DFT results

[DFT-HSE06] Al8AsN7 (space group #216) (remark: doubtful: it includes the strain energy of another functional's geometry): energy of mixing from AlAs and AlN in the F-43m structure = 272.1 meV/atom